Calculated properties

formula, symmetry, case, theory, remark, result
KO3Cl phase II, R3m, "(11-20) surface, 11.4 Å film", DFT-PBE, -, E_vac − E_CBM 1.11 eV
AlCuIr, Pmmm, "neutral vacancy on the Al sublattice (V(Al)), 24-atom host supercell, chemical potentials taken from the elemental phases", DFT-PBE, doubtful: it includes the strain energy of another functional's geometry, formation enthalpy 3.16 eV